Task: estimate the HSE06 result for a H interstitial defect next to a substitutional S dopant in carbon (C) (Fd-3m, cubic) (charge 0, spin 1/2, about Cs symmetry, nucleus: C with 3 C at 1.51 to 1.54 Å and 1 S at 1.78 Å, 1.78 Å from the atom with the most spin).
Answer: principal ¹³C hyperfine coupling constant of smallest magnitude 137 MHz, intermediate-magnitude principal value of the ¹³C hyperfine tensor 138 MHz, ¹³C hyperfine tensor eigenvalue with the largest absolute value 167 MHz and core contribution to A_iso(¹³C) -8.55 MHz

Task: estimate the r2SCAN ΔSCF on r2SCAN+rVV10 geometries result for a Mo atom (in ClMoO2; bonded to 2 O and Cl, and to O of the surface) of reacted MoO2Cl2 (split into ClMoO2 (on O and Ti) and Cl (on Ti)) on clean rutile TiO2(110) surface (adsorbate coverage of 0.87 per nm²) (remark: its lab check passed, but had no case like this; its calibration, in a metal, may not carry over; other products may be lower; less sure, as electrons probably drifted into a level that the hole pulls down; functionals disagree widely; less sure for a transition metal in a compound).
Answer: BE(Mo 3d5/2) relative to E_vac of the surface prior to adsorption (single-line experimental calibration) 238.43 eV

Q: What does r2SCAN+rVV10 give for a free-standing (112) film of 8 cation layers cut from tetragonal (P42/nmc) Hf0.5Zr0.5O2 (indexed on a 3.6 × 3.6 × 5.2 Å cell, Hf and Zr in alternate planes, with 2 H2O taken up on each face per 37 Å² cell) (remark: not checked against measurements; it may have no barrier to the lower form; sensitive to the arrangement of H; only metastable)?
A: The ⟨d_bond⟩ in cation layer 7 from the higher-E_vac face is 2.114 Å and the ⟨d_bond⟩ in cation layer 8 from the higher-E_vac face is 2.147 Å.

Task: estimate the r2SCAN+rVV10 result for the antipolar Pbca polymorph of Hf0.5Zr0.5O2 containing 6.25% aluminum in its cation sublattice and 3.12% hydrogen in its anion sublattice (cell and ions relaxed to zero stress, single Hf15Zr15Al2O62H2 SQS cell).
Answer: ECN of Al 5.8, average bond length of Al 1.969 Å, ECN of Hf 6.8, average bond length of Hf 2.130 Å, ECN of Zr 6.8 and average bond length of Zr 2.137 Å

Task: estimate the HSE06 result for Mg on Si's site next to a vacancy of Si in 4H-SiC (P63mc) (on the hexagonal site of Si and the quasi-cubic site of Si, net spin 2 μB at charge -2 and 3 μB at charge -3) (remark: the same atoms are lower as another defect; the spin is unsure; may be a broken-symmetry spin state; the pair isn't bound at some charges).
Answer: ε(2−/3−) − Ev 2.16 eV and Ec − ε(2−/3−) 0.98 eV

Q: What does TASK give for an O vacancy near the interface of amorphous La2O3 on amorphous HfO2 (1.2 Å into the amorphous HfO2 from interface 2, at a site bonded to 3 Hf + 1 La) (remark: one site in one model; a lower structure may be missing; the same calculation in HSE06 missed its lab check)?
A: The U_eff (q = +1) is -0.49 eV.

Q: What does PBEsol ΔSCF on r2SCAN geometries give for a Ga vacancy next to In replacing Ga in α-gallium mononitride (charge -3, atom: N with 2 Ga at 1.84 Å and 1 In at 2.03 Å, 2.0 Å from the defect) (remark: such values missed their lab check)?
A: The ΔEB(N 1s) relative to the perfect crystal is -2.57 eV.

Q: What does PBEsol ΔSCF on r2SCAN+rVV10 geometries give for a surface Zn atom (bonded to 3 O, and to O of the adsorbate; 1.3 Å below the adsorbate-free surface's top heavy atom) beside intact adsorbed CO on hydroxylated wurtzite ZnO(0001), with 5.6 bridging OH per nm² (coverage 0.92 per nm²) (remark: the slab has an unscreened polarization field; the slab's own field lowers the top's lines by roughly 0.2 eV against the substrate's; a bond of the surface opens)?
A: The Zn 2p3/2 core-level shift with respect to the substrate line is 0.40 eV.

Task: estimate the rev-vdW-DF2 result for the reaction Ir(hfac)(CO)2* → Ir(CO)2* + hfac* on Ir(211) precovered with 7.7 O per nm² (1.82 nm² cell, hfac: hexafluoroacetylacetonate) (remark: this method missed its lab check on clean surfaces' barriers).
Answer: reaction barrier measured from the adsorbed reactant 0.98 eV and energy of the activated complex relative to the reactant in the gas phase -0.42 eV

Q: What does rev-vdW-DF2 give for an adlayer of Me-amd on Al/Cu-terminated η2-CuAl(001) (axes b < c < a) (1.23 nm² cell, Me-amd: N,N'-dimethylacetamidinate)?
A: The Φ at 0.8 adsorbates per nm² is 3.19 eV, the Δq_Bader per adsorbate (mean, negative for electron gain) at 0.8 nm⁻² is -0.95 e, the Φ at 1.6 adsorbates per nm² is 2.64 eV, the Δq_Bader per adsorbate (mean, negative for electron gain) at 1.6 nm⁻² is -0.96 e, the Φ at 2.4 adsorbates per nm² is 2.25 eV and the Δq_Bader per adsorbate (mean, negative for electron gain) at 2.4 nm⁻² is -0.97 e.

Q: What does r2SCAN give for Ti substituting for Al at the coincidence interface of RuAl(110) with Ti-terminated TiN(111) (on the most strongly compressed Al site, 1.64 nm²/solute, 13:21 matched surface cells, rotated 11.3°, TiN strained by 1.7%/-1.2%) (remark: not checked against measurements; an idealized interface, with no sites tried inside the TiN)?
A: The solute segregation energy, referenced to a substitutional site in bulk RuAl (negative values favour segregation) is 0.14 eV.

Task: estimate the HSE06 on r2SCAN geometries result for an O atom (bonded to 1 In, 1 Ga and 1 Zn; 2.79 Å from the defect) at an O vacancy with one H 3.9 Å away (charge -1; as H on metal; the missing O was bonded to 2 Ga and 1 Zn; the metals nearest to the vacant site are Zn at 1.2 Å, Ga at 1.8 Å, Ga at 2.2 Å, Zn at 3.1 Å and Zn at 3.6 Å) in a-In–Ga–Zn–O with cation ratio In:Ga:Zn = 1:3:2 (remark: such values missed their lab check; a learned potential made the glass; metals trap two of the electrons, and in HSE06 such forms are almost never as stable as charge +1; includes a lasting rearrangement of the glass).
Answer: ¹⁷O quadrupolar coupling constant C_Q 4.66 MHz

Q: What does r2SCAN molecular dynamics give for the recoil ejection of HfCl4 from the surface of surface of amorphous HfO2, initially bare, where 2.5 O per nm² are each replaced by 2 Cl (HfCl4 (bridging ligands included) given a 12.88 eV kick normal to and out of the surface, 2 Hf-O and 4 Cl-Hf bonds to the surface, Hf lying 2.38 Å below the top atom, 1.19 nm² lateral cell, 0 K, one MD run) (remark: may be off, as the trajectory didn't conserve energy well; a learned potential made the glass)?
A: The atomic-sphere magnetic moment of the HfCl4 group at t = 287.03 fs is 0.00 μ_B.

Task: estimate the r2SCAN+rVV10 result for a RuAl/Hf0.5Zr0.5O2/RuAl capacitor (polar Pca2_1 (001) film, (110) electrodes, short-circuited) (8 cation planes thick, ordered alloy, CsCl-type RuAl strained to fit the film, abrupt single-domain model, polarization counted from cubic fluorite, with 1/2 O added for each outermost cation at its top interface, polarized toward the top interface, planes counted from the interface that the polarization points away from) (remark: not checked against measurements).
Answer: mean net Bader charge on the cations of cation layer 1 2.49 e, mean net Bader charge on the cations of cation layer 2 2.67 e, mean net Bader charge on the cations of cation layer 3 2.67 e, mean net Bader charge on the cations of cation layer 4 2.67 e, mean net Bader charge on the cations of cation layer 5 2.67 e and mean net Bader charge on the cations of cation layer 6 2.67 e

Q: What does r2SCAN give for rhodium monosilicide (RhSi) (P213, cubic) (B20 structure, shear plane (001), shear direction [010], other stress components held at zero)?
A: The effective elastic constant of the slowest sound wave at shear strain γ = 14% is 28.7 GPa.

Q: What does r2SCAN+rVV10 give for a bilayer of α-In2Se3-type Al2Te3 (fourfold side up) on α-In2Se3-type Al2Te3 (fourfold side down) in AbBcA BcAaB stacking (site order: bottom to top, uppercase = anion) (remark: not checked against measurements)?
A: The spacing of the atomic planes bounding the van der Waals gap is 3.502 Å, the interlayer shear mode (SM) frequency for rigid layers is 11.9 cm⁻¹ and the rigid-layer LBM frequency is 19.8 cm⁻¹.

Q: What does r2SCAN+rVV10 give for the reaction Si-OH + HBr → Si-Br + H2O of one molecule with one Si-OH bond in Si36O75H6 model of amorphous SiO2 with a 1:6 OH-to-Si ratio (at one 1.61 Å bond picked as typical, with the attacked Si bonded to 4 O, and the leaving O to 1 H and 1 Si at an angle of 125° to the bond, at the transition state) (remark: the glass is a bond-switching model; a higher saddle may lie on the way)?
A: The QTAIM charge of the attacked Si center is 3.19 e, the net atomic charge of the leaving O from Bader analysis is -1.44 e, the net Bader charge on the reacting molecule's Br is -0.69 e and the q_Bader(transferred H) is 0.70 e.

Q: What does r2SCAN give for a freestanding 1.75-nm-thick (100)-oriented thin film of cobalt monosilicide (CoSi) (P213, cubic) (32 atomic layers, Co/Si termination on both surfaces, each cut 0.87 Å above the next Co/Si layer, ordered N adlayer on the top surface at 5.2 atoms/nm², T = 300 K, transport along the higher-conductance in-plane <100> direction, projected onto atomic spheres) (remark: magnetic here, unlike the bulk, perhaps spuriously; functionals differ widely on its moments)?
A: The fraction of the ballistic conductance carried by layer 18 from the top (Si) is 0.2 %, the fraction of the ballistic conductance carried by layer 19 from the top (Si) is 0.2 %, the fraction of the ballistic conductance carried by layer 20 from the top (Co) is 3.0 %, the fraction of the ballistic conductance carried by layer 21 from the top (Co) is 5.1 %, the fraction of the ballistic conductance carried by layer 22 from the top (Si) is 0.3 % and the fraction of the ballistic conductance carried by layer 23 from the top (Si) is 0.3 %.

Q: What does r2SCAN give for a Si dangling bond (backed by two O and one Si) with Al in place of the Si near the interface of SiO2 on Si(001) (model 2) (0.9 angstroms inside the SiO2 (amorphous) from interface 1) (remark: one site in one model; one charge is only metastable; the defect moves or rebonds away from this site; the carrier is trapped on other atoms nearby; the same calculation in HSE06 missed its lab check)?
A: The trap energy ET − EV for the -1/-2 transition, referenced to the Si valence band is 1.13 eV.

Task: estimate the ωB97X-D3(BJ) result for the gas-phase ligand exchange NbCl5 + GeH4 → NbHCl4 + GeH3Cl.
Answer: activation entropy at 298 K and 1 bar relative to the separated reactants on the singlet surface -137.6 J/(mol K) and ZPVE term in the enthalpy barrier for the singlet channel with respect to infinitely separated reactants 6.2 kJ mol⁻¹

Task: estimate the HSE06 ΔSCF on r2SCAN geometries result for an O atom (neighbours Zn at 1.89 Å (which has 3 O), Zn at 1.95 Å (4 O), Zn at 1.97 Å (5 O), In at 2.14 Å (5 O); 2.17 Å from the defect) at an O vacancy (charge 0; the missing O was bonded to 1 In and 3 Zn; nearest metals In at 1.7 Å, Zn at 1.8 Å, Zn at 2.1 Å, Zn at 2.5 Å and In at 3.3 Å) in amorphous In-Zn oxide (In:Zn = 1:3) (remark: not checked against measurements; a learned potential made the glass; it may ionize in a larger cell).
Answer: core-electron binding energy shift ΔCEBE of O 1s from the O mean in the defect-free film -0.01 eV

Task: estimate the ωB97M-V/C-PCM//B3LYP-D4 result for the aqueous cleavage of the Sn-O bond of Sn(OH)F2-OSn(OH)3 (a cluster model of SnO2) by HF with H3O⁺ (3 further explicit waters, etchant at 1 mol/L, its parts already together, a path on which the metal first binds the new group) (remark: this method missed its lab check; the vibrations don't confirm a saddle; includes the metal's uptake of water; the metal may hold too few waters; forms with a further bridge, which can be much lower, were left out).
Answer: first transition-state free energy with respect to infinitely separated reactants (tin–fluorine bond formation and hydrogen transfer, 25 °C) -114.8 kJ mol⁻¹

Q: What does LC-ωPBE-D3(BJ)/SMD//B3LYP-D4 with no outer waters give for the formation of [Zn(C5H10NO2S)(H2O)3]⁺ from [Zn(H2O)6]²⁺ and C5H10NO2S⁻ with release of 3 H2O in aqueous solution (ligand, in any protonation state: L-methioninate) (remark: the same calculation in ωB97M-V/SMD missed its lab check; the method's mean absolute error on like measurements is 10.4 log units)?
A: The log10 of the complex formation constant at 25 °C is 17.6.

Q: What does r2SCAN with semicore states give for the 102 O atoms in a-In–Ga–Zn–O with cation ratio In:Ga:Zn = 2:3:1 (quenched sample no. 7, free of defects) (remark: such values missed their lab check; a learned potential made the glass)?
A: The ¹⁷O C_Q magnitude averaged over all sites is 4.24 MHz, the mean abs(C_Q) of ¹⁷O (3 sites, O–metal CN = 2) is 4.99 MHz, the mean abs(C_Q) of ¹⁷O (69 sites, O–metal CN = 3) is 4.83 MHz and the mean abs(C_Q) of ¹⁷O (30 sites, O–metal CN = 4) is 2.80 MHz.

Task: estimate the HSE06 ΔSCF on r2SCAN+rVV10 geometries result for an N atom (bonded to 2 C and Hf) of intact adsorbed Hf(NMe2)4 on bare hexagonal La2O3(0001) (coverage 0.83 per nm²) (remark: its lab check passed, but had no case like this; a little less sure, as it converged slowly).
Answer: BE(N 1s) relative to E_vac of the surface prior to adsorption (single-line experimental calibration) 401.82 eV

Q: What does ωB97M-V/SMD//B3LYP-D4 with no outer waters give for the [As(C2H3O2)2(OH)] species in an aqueous medium (trigonal pyramidal, singlet, ligand bound by 2 carboxyl O; ligand, in any protonation state: acetate)?
A: The IAO charge on As is 1.41 e, the mean intrinsic atomic orbital charge per acetate ligand is -0.50 e, the intrinsic atomic orbital (IAO) charge of the hydroxo ligand is -0.40 e and the IAO charge on the most positive H is 0.421 e.

Q: What does HSE06 ΔSCF give for a Hf atom (bonded to 5 O at 2.00 to 2.63 Å and 1 Hf at 3.24 Å; 1.7 Å from the defect's centre; 1.1 Å into the monoclinic HfO2 from the interface) at an O vacancy (charge 0; 0.7 Å into the monoclinic HfO2 from the interface) in a stack of layer of (001)-oriented m-HfO2 with an amorphous SiO2 underlayer (remark: atoms' shifts narrowly missed their lab check; one small model of the interface; the frozen core made Hf's shifts 21% too large in test molecules)?
A: The Hf 4f core-level shift relative to the same atom in the defect-free structure is -0.59 eV.

Task: estimate the r2SCAN with semicore states result for an In atom (bonded to 6 O at 2.08 to 2.35 Å) in a-InGaO (In:Ga = 3:1) (quenched sample no. 5, free of defects) (remark: such values missed their lab check, which had only other elements; a learned potential made the glass).
Answer: ¹¹⁵In quadrupolar coupling constant C_Q -180 MHz

Q: What does r2SCAN give for Cr interstitial migration in hafnium(IV) carbide (HfC) (Fm-3m, cubic)?
A: The QTAIM charge of Cr in the ground-state configuration is 0.90 e, the μ(Cr) in the lowest-energy state is 0 μ_B, the relaxation volume in the lowest-energy state is 19.9 Å3, the d_min(Cr-C) in the lowest-energy configuration is 1.89 Å and the d_min(Cr-Hf) in the lowest-energy configuration is 2.39 Å.

Task: estimate the r2SCAN result for one excess Rh atom in amorphous Si-rich silicon nitride (SiN) hydrogenated to 13 at.% H (average of the lowest-energy sites of the cells) (remark: not checked against measurements; the glass is a bond-switching model).
Answer: ε(1+/0) − Ev 0.83 eV and ε(0/1−) − Ev 0.98 eV

Task: estimate the HSE06 (relaxed in HSE06) result for an O vacancy holding one H in amorphous In-Sc oxide (In:Sc = 5:1) (5 sampled electron trap sites, EF at the CBM) (remark: a learned potential made the glass; not checked against measurements).
Answer: fraction of sites for which q = +1 is the stable charge state 100 %

Task: estimate the HISS result for a H interstitial defect next to a Si vacancy in beta-trisilicon tetranitride (N↑ − N↓ equivalent to 0 μB at q = -1 and 1 μB at q = -2, higher-lying local minimum at q = -1) (remark: one charge is never the lowest (negative U); such values missed their lab check).
Answer: PL band width W(0 K) for electron capture by the -1 state 0.66 eV and emission linewidth at 0 K for hole capture by the -2 charge state 0.63 eV